With BLYP, we obtain for a (010)-oriented surface of NbW intermetallic in Cmmm (4.6 Å thick film) (remark: doubtful: it includes the strain energy of another functional's geometry) a specific surface energy of 2.2 J m-2.
With MS2, we obtain for a two-dimensional crystal of tantalum disulfide in R-3m (number of layers: 3) (remark: doubtful: the differences between the cells may be largely numerical noise or rounding) a density of electronic states g(E) within roughly 0.2 eV on either side of the Fermi level of 0.466 states/eV per atom.
Calculations on a (0001)-oriented surface of hexagonal tantalum disilicide (8.7 Å thick film) with revPBE yield a vacuum work function of 4.1 eV. As measured, TaSi2 (P6222) has a work function of 4.71 eV (298 K).
Calculations on neutral iridium on the iron site in FeIrMn2 intermetallic in Fm-3m (32-atom supercell) with DFT-PBE yield a density of electronic states g(E) within roughly 0.4 eV on either side of the Fermi level of 0.948 states/eV per atom, a spin polarisation near the Fermi level of 66.19 %, a total spin moment m_s of the cell of 57.28 μ_B and a maximum local spin moment of 2.734 μ_B.
With DFT-PBEsol, we obtain for ordered RuGe0.5Si0.5 in P2_1 a min. internuclear distance of 2.395 Å.
With DFT-PBE, we obtain for N2 Si1 W1 in P3m1 a unit-cell parameter a of 2.897 Å, a unit-cell edge length c of 5.829 Å, a mass density of 9.401 g/cm³, a mean NN distance of 1.832 Å and a min. internuclear distance of 1.719 Å.
With DFT-PBEsol, we obtain for the (100) surface of CdZn2Te3 in I-4m2 (11.0 Å film) an EA of 3.7 eV.
Calculations on a (11-20)-oriented surface of Ca2 I1 N1 in R-3m (3.8 Å thick film) with DFT-PBEsol yield a calculated direct band gap of 1.438 eV.